Simulation summary

| formula | space group | case | functional | remark | result |
|---|---|---|---|---|---|
| Zn4S2SeTe | I-42m | - | DFT-r2SCAN | - | lowest zone-center optical phonon frequency (negative if imaginary) 76.02 cm^-1 |
| hexagonal WC | P-6m2 | +2.4% uniaxial strain along [0001] | optPBE-vdW | - | lowest zone-center optical phonon frequency (negative if imaginary) 505.5 cm^-1 |
| Cu2CdSiSTeSe2 | Cm | - | DFT-PBEsol | - | directionally averaged hole effective mass (harmonic mean) 0.179 m0; VRH shear modulus G 25.81 GPa; Young's modulus (Voigt–Reuss–Hill average) 68.85 GPa; highest Gamma-point phonon wavenumber of the calculated cell 450.2 cm^-1; mixing energy relative to Cu2CdSiSTe3 and Cu2CdSiSSe3 in the Cm structure 5.213 meV atom⁻¹; Poisson's ratio ν_H in the Hill approximation 0.334 |
| Al4PAsSb2 | Cm | - | TM | - | average volume per atom 25.0 A^3/atom |
| Sr2SnO3F2 | P4/nmm | - | DFT-PBEsol | - | elastic Debye temperature θ_D 311.2 K |
| CaMgGe | P63mc | - | PET-OMAD-S (machine-learned potential) | - | lowest zone-center optical phonon frequency (negative if imaginary) 109.1 cm^-1 |
| AuSiP2 | P-4m2 | - | DFT-PBEsol | - | elastic Debye temperature θ_D 300.0 K |
| CaCuTeF | P4/nmm | biaxially strained by -1.5% in the (001) plane | DFT-HSE06 | without LO-TO splitting | highest Γ-point phonon frequency 295 cm^-1 |
| W2Ni | I4/mcm | - | optB86b-vdW | - | formation enthalpy 0.09 eV/atom |
| BaEu4La | P4/mmm | - | DFT-PBEsol | - | net spin moment 5.01 Bohr magnetons per atom |
| scandium(III) telluride | C2/c | P = 2 GPa | BEEF-vdW | - | density of states N(E) averaged over approximately E_F ± 0.2 eV 0.050 states/eV per atom |
| CdI2-type hafnium disulfide | - | biaxially strained by -0.75% in the (0001) plane | DFT (LDA) | - | calculated smallest direct gap 1.578 eV |